compound & case & theory & remark & result \\
\hline
a-In–Ga–Zn–O with cation ratio In:Ga:Zn = 1:3:6 & O atom (bonded to 1 Ga and 2 Zn; to 1 Ga and 3 Zn without the defect; 3.75 Å from the defect) at an O vacancy holding two H (charge 0; as two H on metals; the missing O was bonded to 1 Ga and 3 Zn; nearest metals Zn at 2.0 Å, Zn at 2.1 Å, Ga at 2.6 Å, Zn at 2.8 Å and Zn at 3.3 Å) & DFT (r2SCAN) & such values missed their lab check; a learned potential made the glass & quadrupole coupling C_Q of ¹⁷O 4.99 MHz; field-gradient asymmetry η 0.25 \\
InGaZnO$_{4}$ in a low-density amorphous state at 4.75 g/cm³ & O atom (bonded to 2 In and 1 Ga; 2.95 Å from the defect) at interstitial H (charge -1; as a hydroxyl; nearest metals Zn at 2.4 Å, In at 2.7 Å, In at 2.8 Å, Zn at 2.9 Å and In at 2.9 Å) & LAK on r2SCAN geometries & such values missed their lab check; a learned potential made the glass; metals trap two of the electrons, and in HSE06 such forms are almost never as stable as charge +1; includes a lasting rearrangement of the glass & quadrupole coupling C_Q of ¹⁷O 4.76 MHz \\
a-InZnO (In:Zn = 1:5) & O atom (bonded to 4 Zn; 2.65 Å from the defect) at interstitial H (charge +1; as a hydroxyl; nearest metals Zn at 2.5 Å, Zn at 2.5 Å, Zn at 2.6 Å, Zn at 2.7 Å and Zn at 2.8 Å) & DFT (r2SCAN) & such values missed their lab check; a learned potential made the glass; includes a lasting rearrangement of the glass & quadrupole coupling C_Q of ¹⁷O -1.79 MHz; field-gradient asymmetry η 0.89 \\
a-In–Ga–Zn–O with cation ratio In:Ga:Zn = 4:1:1 & O atom (bonded to 4 In at 2.13 to 2.28 Å) (the higher in coupling of 2 such), non-defective cell, melt-quench realization 2 & r2SCAN with semicore states & such values missed their lab check; a learned potential made the glass & quadrupole coupling C_Q of ¹⁷O 1.46 MHz \\